formula & space group & functional & remark & ΔE$_{mix}$ vs. P42/mnm BaO and P42/mnm SrO [meV atom⁻¹] \\
\hline
orthorhombic Ba$_{3}$SrO$_{4}$ & Amm2 & MACE-MPA-0 (machine-learned potential) & doubtful: the cell and its end members may not have kept one structure & 5.042 \\
BaSrO2 & Cmmm & AM05 & doubtful: the cell and its end members may not have kept one structure & 5.997 \\